Simulation summary

Pt2Pd3Si4 in P3m1, on the lattice of Pt2Ni3Si4; AM05; electronic DOS in a window of about ±0.2 eV centered on the Fermi energy 0.389 states/eV per atom
Pd2NiSi4 in C2/m, #12; rev-vdW-DF2; electronic DOS in a window of about ±0.2 eV centered on the Fermi energy 0.343 states/eV per atom
Rh4NiCu5 in P3m1, +1% biaxial strain in the (0001) plane; DFT (LDA); electronic DOS in a window of about ±0.2 eV centered on the Fermi energy 1.095 states/eV per atom; spin polarisation near the Fermi level -11.45 %; highest spin moment of any atom 0.553 μ_B
Sn5C3Ge2 in P3m1, #156, shear strain of +3.38% between the [1-100] and [11-20] directions; DFT-r2SCAN (remark: doubtful); electronic DOS in a window of about ±0.2 eV centered on the Fermi energy 0.161 states/eV per atom
ScPt5Sb in P4/mmm, #123; HISS+SOC; electronic DOS in a window of about ±0.2 eV centered on the Fermi energy 0.092 states/eV per atom
ZrPt6Ag in P4/mmm, #123, (001) in-plane biaxial strain of +2.4%, no out-of-plane cell relaxation; DFT-r2SCAN; electronic DOS in a window of about ±0.2 eV centered on the Fermi energy 0.904 states/eV per atom; direction-averaged in-plane stress σ_ip (positive for tension) 10.19 GPa
Ru2B3 in P63/mmc, #194, external pressure of 10 GPa; r2SCAN-L; electronic DOS in a window of about ±0.2 eV centered on the Fermi energy 0.199 states/eV per atom
BaYCu2Ge2 in P-3m1, #164; MS-B86bl; electronic DOS in a window of about ±0.2 eV centered on the Fermi energy 0.425 states/eV per atom